DFT results

formula	system	functional	remark	¹⁷O NMR quadrupolar coupling parameter C_Q [MHz]	EFG asymmetry parameter η
InGaZnO4 in the amorphous phase	O atom (neighbours Zn at 1.95 Å (which has 4 O), Ga at 1.96 Å (5 O), Zn at 2.05 Å (5 O), In at 2.13 Å (5 O); 2.54 Å from the defect) at interstitial H (charge -1; as H on metal; nearest metals Zn at 1.7 Å, In at 1.8 Å, Ga at 2.9 Å, Zn at 3.0 Å and In at 3.2 Å)	r2SCAN meta-GGA	such values missed their lab check; a learned potential made the glass; usually not the lowest form at this charge; includes a lasting rearrangement of the glass	2.00	0.47